Calculated properties

Compound & Space group & System & Theory & Remark & Result \\
\hline
La3Ag4Sn2Ge2 & C2/m & Al substituting for Sn, 1 in 6 & rev-vdW-DF2 & - & average DOS within approximately ±0.4 eV of the Fermi level 0.339 states/eV per atom \\
cubic RuRhZnSn(110) slab & F-43m, cubic & 8.7 Å thick layer & DFT (LDA) & doubtful: it includes the strain energy of another functional's geometry & γ$_{surf}$ 1.9 J/m^2 \\
orthorhombic Pd$_{2}$B & Pnnm, orthorhombic & - & hybrid DFT (HSE06) & - & average DOS within approximately ±0.2 eV of the Fermi level 0.214 states/eV per atom \\
orthorhombic In$_{4}$GaAsSb$_{4}$ & Imm2, orthorhombic & - & PET-MAD-S 1.6 (machine-learned potential) & - & heat of formation -0.2 eV atom⁻¹ \\
MgHg2Te3 & Cmc21 & (100) surface, 13.7 Å film & TM & doubtful: it includes the strain energy of another functional's geometry & γ$_{surf}$ 0.1 J/m^2 \\
monoclinic Hf$_{2}$ZrTiSe$_{8}$ & P2, monoclinic & nanosheet, 1L & DFT (LDA) & - & EA 5.5 eV \\
tetragonal VTiTaO$_{6}$ & P4$_{2}$nm, tetragonal & neutral antisite vanadium on the titanium sublattice, 36-atom simulation cell, with respect to the elemental phases & DFT (PBEsol) & - & defect formation enthalpy ΔH$_{f}$ 2.0 eV \\
WC-type MoN & - & - & DFT (r2SCAN) & - & average DOS within approximately ±0.4 eV of the Fermi level 0.548 states/eV per atom \\
orthorhombic In$_{2}$Ga$_{2}$SeS$_{3}$ & Fmm2, orthorhombic & - & PET-OMat-S (machine-learned potential) & - & heat of formation -0.5 eV atom⁻¹ \\
orthorhombic YSc$_{2}$InN$_{4}$(110) slab & Imma, orthorhombic & 6.9 Å thick layer & hybrid DFT (HSE06) & - & ionisation energy 4.3 eV \\
Mn5Si3-type Y$_{5}$Si$_{3}$ & - & Be$_\text{Si}$ defect, on 1 of 18 sublattice sites & r2SCAN+SOC & - & average DOS within approximately ±0.4 eV of the Fermi level 0.599 states/eV per atom \\
Ruddlesden-Popper Ba$_{2}$ZrO$_{4}$(100) slab & I4/mmm, tetragonal & 4.2 Å thick layer & DFT (r2SCAN) & - & ionisation energy 4.0 eV \\
orthorhombic CdHg$_{2}$SSe$_{2}$ & Cmc2$_{1}$, orthorhombic & - & DFT (LDA) & doubtful: it includes the strain energy of another functional's geometry & heat of formation -0.3 eV atom⁻¹ \\
monoclinic TiC$_{2}$O$_{6}$ & P2$_{1}$/c, monoclinic & B$_\text{C}$ defect, 25% B-doped & DFT (LDA) & - & total spin magnetic moment of the cell 1 Bohr magnetons; largest local spin magnetic moment μ$_{spin}$ 0.257 Bohr magnetons \\
BaZnO2 & Pna21 & (010) surface, 7.3 Å film & PBEsol+D3(BJ) & - & EA 1.1 eV \\
tetragonal Sr$_{4}$SnP(101) slab & P4/mmm, tetragonal & 8.7 Å thick layer & r2SCAN+D3(BJ)-ATM+SOC & - & E$_{vac}$ − E$_{F}$ 1.9 eV \\